First-principles data

mBEEF predicts that CaLa2Zn6 in P6/mmm (+1.5% [0001] uniaxial strain) has a density of states within about 0.2 eV of the Fermi level of 0.777 states/eV per atom.